Simulation summary

Q: What does r2SCAN+rVV10 give for Cs2NiH6Kr (space group Fm-3m) (without spin polarization)?
A: The G is 11 GPa and the Young's modulus E is 27 GPa.

Task: estimate the r2SCAN+rVV10 result for Rb3Au3As2 (space group R-3m).
Answer: G 10 GPa and Young's modulus E 27 GPa

Q: What does r2SCAN give for NbCoGeH (space group P4/nmm)?
A: The G is 99 GPa and the Young's modulus E is 255 GPa.

Task: estimate the r2SCAN result for Mg2ScO2(BO3) (space group P2/m).
Answer: G 90 GPa and Young's modulus E 228 GPa